LDA on rescaled PBEsol geometries gives a large monolayer island on the (10-10) surface of Co (P63/mmc) (unreconstructed, Wulff shape at 0 K from the step along [-12-10] and the step along [0001]) (remark: the same calculation in r2SCAN+rVV10 missed its lab check) a ratio of the island's greatest width to its least of 1.64, a share of the island's perimeter (taken by the step along [-12-10]) of 57 % and a share of the island's perimeter (taken by the step along [0001]) of 43 %.